TbWC2 in Pnma by r²SCAN => shear modulus 121 GPa, Young's modulus 306 GPa
ZrTa5C6 in C2/m by r²SCAN => shear modulus 223 GPa, Young's modulus 543 GPa